First-principles data

crystal, system, method, remark, result
rock salt AlN with Zn on 25% of the cation sites and W on 8.33% of the cation sites, "stress-free, one quasi-random Al32Zn12W4N48 cell", DFT-LDA, the same calculation in r2SCAN+rVV10 missed its lab check, "energy difference from the wurtzite phase, E − E_wurtzite 216.9 meV per formula unit"
"nickel film strained to the in-plane lattice constant of bare, tungsten-terminated WC(0001)", 2 ML coverage, r2SCAN+rVV10, -, "surface work function 3.90 eV; shortest bond from the contact layer to a substrate W atom 2.56 angstrom; Bader charge per atom in the first layer -0.28 e; absolute value of the Hirshfeld-projected spin moment per atom, top layer 1.03 μ_B; top-layer d-band centroid relative to the Fermi energy -1.79 eV"
polar orthorhombic Hf₀.₅Zr₀.₅O₂ (space group 29) with cation-site Ca at 3.12% and compensating O vacancies on 1.56% of the O sublattice, "on a (111) polar-phase template at -3% epitaxial strain, in its own energetically favored orientation, one Zr₁₆Hf₁₅CaO₆₃ quasirandom configuration", DFT (PBEsol), not checked against measurements, film energy relative to the polar orthorhombic phase (Pca2_1) film -0.4 meV per formula unit
amorphous InZnO_x (In/Zn = 1/1), "Zn atom (bonded to 4 O; 2.29 Å from the defect) at interstitial H (charge -1; as H on metal; nearest metals In at 1.8 Å, Zn at 2.3 Å, Zn at 2.7 Å, Zn at 2.9 Å and Zn at 3.0 Å)", r2SCAN meta-GGA, "not checked against measurements; a learned potential made the glass; usually not the lowest form at this charge; includes a lasting rearrangement of the glass; without the cell's charged background, about 0.2 eV higher per unit of positive charge; with the core hole its sign may differ", initial-state Zn 1s binding energy relative to the average for zinc in the defect-free film -0.11 eV; initial-state Zn 1s core-level binding energy shift relative to the same atom in the defect-free structure 0.03 eV
the reaction H2* → 2 H* on N-terminated ε-TaN(10-11), -, harmonic transition-state theory on r2SCAN+rVV10//rev-vdW-DF2, "the same calculation in rev-vdW-DF2 missed its lab check on barriers; it probably has a faster way to split; no saddle, as the path falls straight to the products; a reactant or product has no intact minimum", "log10(k_rev/s⁻¹) at 300 °C, per site at unit coverages 1.7"
rutile cell of 8 TiO₂ formula units with 2 Ti replaced with La and 2 Li inserted interstitially, "lowest arrangement found, stress-free, space group Ima2, the ideal rutile cell's axes a ≤ b", PBEsol on r2SCAN+rVV10 geometries, not checked against measurements, mean O Born charge Z* parallel to a -2.54 e; average O Born charge Z* parallel to b -2.54 e; average dynamical effective charge of oxygen in the c direction -2.65 e; mean Li Born charge Z* parallel to a 1.13 e; average Li Born charge Z* parallel to b 1.13 e; average dynamical effective charge of lithium in the c direction 1.01 e
adlayer of tmeda on Ni/Si-terminated NiSi(111), "1.54 nm² cell, tmeda: tetramethylethylenediamine", rev-vdW-DF2, not checked against measurements, "adsorption energy per adsorbate averaged over the adlayer, 0.6 per square nanometre, negative if bound -1.80 eV; adsorption energy per adsorbate averaged over the adlayer, 1.3 per square nanometre, negative if bound -1.58 eV; adsorption energy per adsorbate averaged over the adlayer, 1.9 per square nanometre, negative if bound -1.33 eV; adsorption energy per adsorbate averaged over the adlayer, 2.6 per square nanometre, negative if bound -1.25 eV"
"aqueous oxidation of the Si-H bond of SiH-H on an edge of a ten-atom cage cut from silicon and capped with H, as on a (100) face (a cluster model of silicon) by HO2⁻", "extra explicit H2O: 3, etchant: 1 mol/L, reaction type: multistep oxidation", r2SCAN-D4/SMD//B3LYP-D4, this method missed its lab check; the change with temperature is unreliable, common logarithm of the transition-state theory (TST) rate per bond per second in 1 molar etchant at 80 °C 6.3
TiCl₃ on (131)-oriented C54 TiSi₂ with a mixed Si/Ti terminating layer (crystal axes chosen so that a < b < c), -, optB88-vdW//rev-vdW-DF2, the same calculation in rev-vdW-DF2 missed its lab check, "ΔE_ads (negative for stable adsorption) -4.41 eV; formation energy, ΔE_form, using solid Ti, HCl gas and H₂ gas as references -7.33 eV"
one extra In atom in organosilicate glass (SiCOH) with a 1:1 methyl:Si ratio, "in the 0 charge state, mean over the most stable site of each cell", r2SCAN meta-GGA, not checked against measurements; the glass is a bond-switching model, solution energy relative to bulk In 2.15 eV; solution energy relative to a free In atom -0.24 eV
N(CH₃)₂ loss from AlH(N(CH₃)₂)* to give AlH* + N(CH₃)₂* on tungsten (110), -, r2SCAN+rVV10//rev-vdW-DF2, the same calculation in rev-vdW-DF2 missed its lab check, activation barrier relative to the adsorbed reactant 0.74 eV
clean (111) surface of copper, "RuO4 adsorbed on a full inhibitor layer of benzenethiol (bound by PhSH → C6H5S* + ½ H2; 5.4 per nm²), surface cell area 1.48 nm²", transition-state theory on optB88-vdW//r2SCAN+rVV10, "not checked against measurements; the adsorbed precursor is ionized, so this holds only at about one per cell; with estimated vibrations", Arrhenius activation energy of molecular desorption at 250 °C 0.83 eV; common logarithm of k_des in s⁻¹ for the molecularly adsorbed species leaving intact at 150 °C 5.5; common logarithm of k_des in s⁻¹ for the molecularly adsorbed species leaving intact at 250 °C 7.4; common logarithm of k_des in s⁻¹ for the molecularly adsorbed species leaving intact at 350 °C 8.7